## a-SiO2 surface, OH coverage 4.1 nm⁻², reaction O-H* + O-AlBr2* → (O)2AlBr* + HBr (later ligand exchange; following O-H* + AlBr3 → O-AlBr2* + HBr; the grafted Al is bonded to one O and one OH of the surface), 1.45 nm² cell
HSE06-D3(BJ)//r2SCAN+rVV10 results
remark: r2SCAN+rVV10 missed its lab check on barriers; one patch of a glass that a learned potential made
barrier height: 1.40 eV